DFT results

| formula | symmetry | case | method | remark | result |
|---|---|---|---|---|---|
| silicon | - | defect pair of a Pt substitutional and O at an interstitial site, charge -1, spin 1/2, about Cs symmetry, nucleus: O with 2 Si at 1.61 to 1.63 Å, part of the defect, 3.02 Å from the atom with the most spin | HSE06 | sensitive to the k-mesh | isotropic ¹⁷O hyperfine constant A_iso 1.44 MHz; uniaxial hyperfine constant b of the oxygen-17 nucleus (A∥ = a + 2b) -0.07 MHz; oxygen-17 quadrupole coupling constant (QCC) -5.33 MHz; EFG asymmetry parameter η 0.19; net spin within the atom's Voronoi cell 0.004 electrons |
| IrAl | Pm3̄m | fluorine trapped by the aluminum vacancy, F next to 8 Ir and 6 Al, including the vacancy's formation, F taken from F2 gas, removed Al referred to the pure element | r²SCAN+rVV10 on rescaled r²SCAN geometries | not checked against measurements; the real crystal is probably full of vacancies, unlike this ideal one | E_sol (no ZPE) 1.41 eV; energy of dissolution (r2SCAN ZPVE included) 1.42 eV |
| a shorted capacitor of polar (Pca21) Hf0.5Zr0.5O2 (001) on Ti-ended TiN(111) and under W(110) | - | 8 cation planes thick, ordered alloy, rock-salt TiN and bcc W strained to fit the film, abrupt single-domain model, polarization counted from cubic fluorite, polarized toward the top interface, planes counted from the interface that the polarization points away from | r²SCAN+rVV10 | not checked against measurements | PDOS of cation plane 7 at the Fermi level 0.0078 per eV per cation; PDOS of cation plane 8 at the Fermi level 0.20 per eV per cation |
| (101̄0) face of AlN whose topmost Al atoms each carry one NH₂ and whose topmost N atoms each carry one H | - | band of the antisymmetric N-H stretch of weakly hydrogen-bonded NH2 bonded to Al (6 modes per cell), 0.9 nm² cell | r²SCAN+rVV10 | - | lowest harmonic frequency in the band 3553 1/cm; harmonic frequency ω of the band's highest-frequency mode 3557 1/cm |
| clean Cu(111) | - | reaction ethanedithiol → C2H5S2* + H* (by S-H scission; ethanedithiol = 1,2-ethanedithiol), 0.88 nm² cell | optB88-vdW//r²SCAN+rVV10 | not checked against measurements | ΔE_rxn (separated reactants → adsorbed products, surface annealed) -1.60 eV |
| α-cristobalite SiO2(101) with 4.9 single silanols per nm² | - | reaction OH* + EtSH → SEt* + H2O (surface group's replacement), 1.63 nm² cell | transition-state theory on rev-vdW-DF2//r²SCAN+rVV10 | not checked against measurements | log10 of the rate coefficient in s⁻¹ for crossing the barrier out of the adsorbed state at 300 °C -0.9; log10 of the rate coefficient in s⁻¹ for crossing the barrier out of the adsorbed state at 400 °C 1.0 |
| first transition state in the aqueous oxidation of the In-As bond of In(OH)2(H2O)-AsH2 (a cluster model of InAs) by H2O2 with H3O⁺ | - | 3 further explicit waters, etchant at 1 mol/L, its parts already together, multistep oxidation; at this point: As-O forms, O-O breaks and 2 H transfers | B3LYP-D4/C-PCM | - | distance between the central In and the leaving As 2.585 Å; absolute value of the imaginary frequency 528 1/cm |
| gaseous Si(NMe2)3(NEtMe) | - | name: tris(dimethylamino)(ethylmethylamino)silane | ωB97M-V//ωB97X-D3(BJ) | - | energy of the relaxed cation relative to the cation at the neutral geometry -0.52 eV |
| Si_Hf point defect in a-HfO₂ sandwiched by Ru(0001) contacts | - | 3.0 Å from the electrode's outer plane at interface 1, at a site bonded to 5 O + 3 Ru, 10.5×10¹³ per cm² | HSE06 | one site in one model; includes another atom's leaving its site; includes a wider rearrangement of the stack; run without spin; only its sign was checked against measurements | change in n-type Schottky barrier height, ΔSBH_n (positive with rising EWF) -0.75 eV |
| wurtzite ZnO doped with 33.3% Mg on the cation sites | - | (0001) film at 0% biaxial strain, one quasi-random Zn32Mg16O48 cell | r²SCAN+rVV10 | the same calculation in HSE06 missed its lab check | theoretical band gap (counting any defect levels) 2.03 eV |
| Zn–Cd pair (neutral atoms, isolated) | - | lowest electronic state found, relative to the separate atoms | scalar-relativistic CCSD(T) | not checked against measurements | interaction energy ΔE_int at 2.6 Å 0.324 eV; interaction energy ΔE_int at 2.8 Å 0.153 eV; interaction energy ΔE_int at 3 Å 0.065 eV |
| a-SiOCN containing 11 at.% H (Si₄₀O₄₀N₁₈C₁₀H₁₄ cell) | - | one triplet O2 molecule, at one cell's bottleneck, in a ring of 8 Si, 1 C, 2 N and 5 O atoms, centred 2.12 Å from the nearest atom of the undisturbed glass, closest contact O to H 2.27 Å, at the transition state | r²SCAN+rVV10 | the glass is a bond-switching model; the search can miss sites where the gas takes an electron or reacts | highest harmonic frequency of the guest (host atoms fixed) 1630 1/cm; 2nd highest harmonic frequency of the guest (host atoms fixed) 190 1/cm; ω_harm of the guest (3rd highest mode, fixed host) 180 1/cm; 4th highest guest harmonic frequency in the frozen-host approximation 150 1/cm; 5th highest guest harmonic frequency in the frozen-host approximation 140 1/cm |
| dicobalt hexacarbonyl tert-butylacetylene adsorbed on Mo(110), with half a layer of O in threefold hollows (2×1) | - | coverage 0.55 per nm², intact | r²SCAN+rVV10 | not checked against measurements; at best metastable, as a reacted form is lower in r2SCAN+rVV10 | binding energy to the surface (negative if bound) -1.69 eV |
| SiH₃CH₂CHCH₂* ⟶ SiH₂CH₂CHCH₂* + H* at the Si-terminated (011) facet of IrSi (lattice constants b < a < c) | - | - | harmonic transition-state theory on RPBE//rev-vdW-DF2 | it probably has a faster way to split | log10 kb (s⁻¹ per site, unit coverages) at 300 °C -1.5; log10 of the reactive sticking probability at 300 °C -9.5 |
| gas-phase ion-pair formation e⁻ + ZrCpF → ZrF⁺ + Cp⁻ + e⁻ | - | - | r²SCAN-D4//ωB97X-D3(BJ) | not checked against measurements | thermodynamic threshold energy at 0 K 9.62 eV |
| disilicon dinitride oxide | Cmc2₁ | interstitial Mg diffusion, path: the lowest for long-range travel along one line, charge +2 | r2SCAN | not checked against measurements | lowest eigenvalue of the saddle-point elastic dipole tensor relative to the orientation-averaged ground state (positive for lattice expansion) 2.1 eV; second-largest eigenvalue of the migration dipole tensor P_sad − ⟨Pgs⟩, ground state averaged over its orientations, positive sign for dilation 7.5 eV; maximum eigenvalue of the elastic dipole difference P_saddle − ⟨Pgs⟩, with ⟨ ⟩ the average over orientations (positive = expansive) 13.9 eV |
| H interstitial near Si₃N₄ on both polar faces of Al₀.₂₅Ga₀.₇₅N | - | 1.2 Å into the Al0.25Ga0.75N from interface 1, the metal face, (0001), of Al0.25Ga0.75N against Si3N4, bonded to 1 N at charge +1, bonded to 2 Al + 1 Ga at charge -1 | HISS | one site in one model; the H stays a proton, with its electrons on the stack's own atoms; its depth differs with its charge; the same calculation in HSE06 missed its lab check | effective correlation energy U for defect charge q = 0 -1.26 eV |
| H adatom defect in free-standing monolayer MoTe₂ (2H phase) | - | - | r²SCAN+rVV10 | - | q at EF = E_VBM + Eg/2 1 e |
| GaAs | F-43m | in shear on (111) along [11-2], other stresses relaxed | r2SCAN | - | change in volume when sheared to 1.4% strain 0.0 %; change in volume when sheared to 3.5% strain 0.0 %; change in volume when sheared to 7% strain -0.1 %; change in volume when sheared to 10.5% strain -0.2 %; change in volume when sheared to 14% strain -0.3 %; change in volume when sheared to 17.5% strain -0.5 % |
| gas-phase DEA reaction RuH(CO)₃ + e⁻ → Ru(CO)₃⁻ + H | - | - | B2GP-PLYP-D3(BJ)//ωB97X-D3(BJ) | not checked against measurements | thermodynamic threshold energy at 0 K 0.33 eV |
| the gas-phase dissociative electron attachment e⁻ + Ga(NH2)2 → Ga(NH2) + NH2⁻ | - | - | PBE0-D3(BJ)//ωB97X-D3(BJ) | not checked against measurements | thermodynamic threshold energy at 0 K 1.10 eV |
| amorphous In-Ga-Zn-O (In:Ga:Zn = 2:1:1) | - | O atom (bonded to 2 In and 1 Ga; 3.25 Å from the defect) at an O vacancy holding one H (charge +1; as H on metal; the missing O was bonded to 3 In and 1 Zn; nearest metals Zn at 1.9 Å, In at 2.1 Å, In at 2.5 Å, In at 2.6 Å and Zn at 3.5 Å) | r2SCAN | not checked against measurements; a learned potential made the glass; without the cell's charged background, about 0.2 eV higher per unit of positive charge; with the core hole its sign may differ | initial-state O 1s binding energy relative to the average for oxygen in the defect-free film 0.12 eV; ΔEB(O 1s, initial state) with respect to the same site in the defect-free cell 0.17 eV |
| wurtzite AlN doped with 8.33% In on the cation sites | - | stress-free, one quasi-random Al44In4N48 cell | r²SCAN+rVV10 | this method missed its lab check | kt2 (electromechanical coupling) 6.2 % |
| the gas-phase dissociative ionization e⁻ + PH2(SMe) → PH(SMe)⁺ + H + 2 e⁻ | - | - | ωB97M-V//ωB97X-D3(BJ) | not checked against measurements | thermodynamic threshold energy at 0 K 10.71 eV |